r²SCAN gives A15 Ti3Ir (Pm-3n) (+2.25% uniaxial strain along [110], other dimensions held) a strain energy per atom of 3.684 meV/atom and a uniaxial stress (+ tensile, − compressive) of 3.715 GPa.
GGA-PBEsol gives Al<sub>2</sub>AgBa<sub>2</sub>O<sub>6</sub> (C2/m, monoclinic) an average DOS within approximately ±0.4 eV of the Fermi level of 0.183 states/eV per atom.
revTPSS gives Fe3Pt (Immm) an average DOS within approximately ±0.2 eV of the Fermi level of 0.705 states/eV per atom, an average v<sub>F</sub> of 3.642 10⁵ m/s, a near-E<sub>F</sub> spin polarization of -57.62 % and a max. atomic spin moment m<sub>s</sub> of 2.725 μB. Experiment gives Fe3Pt (ordered fcc, Pm-3m) an ordered moment of 2.7 μB (for Fe).
GGA-PBEsol gives CoMn<sub>2</sub>N (P-6m2, hexagonal) a magnetic moment per atom of 0.38 μB per atom.
LAK predicts that Ti3S5Te (P31m) (on the lattice of Hf3S5Te) has a directional harmonic mean hole mass ⟨1/m<sub>h</sub>*⟩⁻¹ of 0.828 m_0.
HSE predicts that In<sub>2</sub>Sc<sub>2</sub>YN<sub>5</sub> (Immm, orthorhombic) (remark: doubtful: it includes the strain energy of another functional's geometry) has a configurational energy (Imm2 ordering taken as zero) of 11.92 meV/atom.
PBEsol+D3(BJ) gives ordered GaSe<sub>0.625</sub>S<sub>0.375</sub> (P3m1, trigonal) (+1% biaxial strain in the (0001) plane) an atomic volume of 22.5 Å3/atom.
rev-vdW-DF2 predicts that ordered BiInSe<sub>1.5</sub>Te<sub>1.5</sub> (R3m, rhombohedral) has an atomic volume of 30.1 Å3/atom.
GGA-PBEsol gives CuLa<sub>2</sub>O<sub>4</sub> (Cmce, orthorhombic) (+3% uniaxial strain along [010]) an average DOS within approximately ±0.4 eV of the Fermi level of 0.137 states/eV per atom, a strain energy per atom of 6.462 meV/atom and a uniaxial stress (+ tensile, − compressive) of 5.371 GPa.
HSE gives V<sub>2</sub>MnCaK<sub>2</sub>O<sub>8</sub> (P-3m1, trigonal) a max. atomic spin moment m<sub>s</sub> of 4.571 μB.
GGA-PBEsol predicts that HfCe<sub>2</sub>O<sub>6</sub> (P-3m1, trigonal) has a directional harmonic mean hole mass ⟨1/m<sub>h</sub>*⟩⁻¹ of 1.843 m_0.
SOGGA predicts that Zn<sub>2</sub>AuAgY<sub>4</sub> (Pmm2, orthorhombic) has a ΔE<sub>f</sub> of -0.47 eV/atom.